K2ScInO4 (space group P-6m2, hexagonal) / PET-OMat-S (machine-learned potential) / volume: 14.6 Å³/atom